Within r2SCAN+rVV10, the band of the torsion of CH3 bonded to C (mixed with the skeletal bend at Hf bonded to three N and O; 2 modes per cell) at the reacting site after the step O-H* + Hf(NEtMe)4 → O-Hf(NEtMe)3* + HNEtMe on a-SiO₂ with 4.1 surface OH sites per nm² (cell covering 1.5 square nanometres) (remark: such values missed their lab check in r2SCAN+rVV10; one small patch, and a learned potential made the glass; the product may have lower forms; less sure, as it couples to atoms that were held) is found to have an intensity-weighted mean harmonic frequency of 318 cm⁻¹ and a harmonic vibrational frequency upon H-to-D isotopic substitution of 264 cm⁻¹.

wurtzite Al0.67Sc0.33N with La on 16.7% of the cation sites (stress-free, one quasi-random Al24Sc16La8N48 cell) was studied in r2SCAN+rVV10 (remark: the same calculation in HSE06 missed its lab check), where its calculated band gap (counting any defect levels) equals 2.48 eV.

A Si atom (bonded to 2 O at 1.64 to 1.65 Å and 2 Si at 2.39 to 2.41 Å; 1.6 Å from the defect's centre; 1.4 Å into the Si from the interface) at a regular Si-Si bond with added H (charge -1; 1.6 Å into the Si from the interface) in a stack of (001)Si/SiO₂ structure (model no. 2) was studied in HSE06 ΔSCF (remark: atoms' shifts narrowly missed their lab check; one small model of the interface; the frozen core made Si's shifts 12% too large in test molecules), where its XPS binding-energy shift of Si 2p from the same atom's defect-free value equals -1.08 eV.

Within scalar-relativistic MP2, an isolated pair of neutral Sn and Lu atoms (lowest electronic state found, relative to the separate atoms) (remark: not checked against measurements) is found to have an interatomic potential at 1.1 Å of 172.5 eV, an interatomic potential at 1.2 Å of 114.2 eV, an interatomic potential at 1.3 Å of 75.78 eV, an interatomic potential at 1.4 Å of 50.21 eV, an interatomic potential at 1.5 Å of 33.18 eV and an interatomic potential at 1.6 Å of 21.82 eV.

the gas-phase dissociation Mo(allyl)3 → Mo(allyl)2 + allyl was studied in ωB97M-V//ωB97X-D3(BJ) (remark: not checked against measurements; a ground state's spin is unsure), where its bond dissociation energy D_0 equals 2.69 eV.

Within r2SCAN+rVV10//rev-vdW-DF2, the formation of Mo(NH₂)* and HN(CH₃)₂* from Mo(HN(CH₃)₂)(NH₂)* on the Mo/N-terminated (001) facet of β-phase Mo₂N (remark: the same calculation in rev-vdW-DF2 missed its lab check) is found to have a forward barrier E_a,fwd, referenced to the adsorbed reactant of 0.63 eV.

Within harmonic transition-state theory on RPBE//rev-vdW-DF2, CH₃CH₂CH₂CH₂(a) → CH₃CH₂CH₂CH(a) + H(a) on the Rh(211) facet is found to have a 200 °C forward rate constant, log10(k/s⁻¹) of 10.6, a 300 °C forward rate constant, log10(k/s⁻¹) of 11.0, a 400 °C forward rate constant, log10(k/s⁻¹) of 11.4 and a log10 of the reverse reaction rate per site in s⁻¹ at unit coverages and 300 °C of 8.5.

Within r2SCAN meta-GGA, MgO in Fm-3m (in shear on (110) along [001], other stresses relaxed) is found to have a relative volume change at 1.4% shear strain of 0.0 %, a relative volume change at 3.5% shear strain of 0.0 %, a relative volume change at 7% shear strain of 0.0 %, a relative volume change at 10.5% shear strain of 0.1 %, a relative volume change at 14% shear strain of 0.1 % and a relative volume change at 17.5% shear strain of 0.2 %.